Computed values

r2SCAN run on Mn2IrSi [I-4m2] finished: Fermi-level DOS including spin-orbit effects = 0.48 per eV per atom, E_coh with spin-orbit coupling = 4.84 eV per atom